## AuGaN$_{2}$Zr$_{4}$ [P-6m2, no. 187], neutral Ga monovacancy, supercell size: 32 atoms
SG4 results
density of states within about 0.4 eV of the Fermi level: 0.597 states/eV per atom